DFT results

* MgZn2S3 [P3m1], (11-20) surface, 7.7 Å film: DFT-LDA theoretical smallest direct gap 2.898 eV
* alpha-Sr2VO4 [I4/mmm], (001) surface, 6.3 Å film: GGA-PBEsol surface energy 0.69 J/m²
* MgAs2O6 [C2/m]: PET-OMat-S (machine-learned potential) shear modulus (Hill average) 33.33 GPa, Young's modulus (Hill average) 83.15 GPa, highest zone-centre vibration of the computed cell 927.2 cm⁻¹, Poisson's ratio (Hill average) 0.247, longitudinal speed of sound in a polycrystal 5.110 km/s, transverse speed of sound in a polycrystal 2.961 km/s
* hexagonal Mn-Pt-Ga compound MnPtGa [P63/mmc], Ti substitutional on Mn, doped with 25% titanium: DFT-LDA lattice constant a 4.280 Å, lattice constant c 5.262 Å, mean distance from the doped site to its 14 nearest neighbours 2.790 Å, change in volume per atom 1.374 %